Calculated properties

RPA@r2SCAN predicts that monoclinic LiNaO₂ (Cm) (remark: doubtful: the cell and its end members may not have kept one structure) has a mixing energy relative to LiO and NaO in the C2/m structure of 6.235 meV per atom.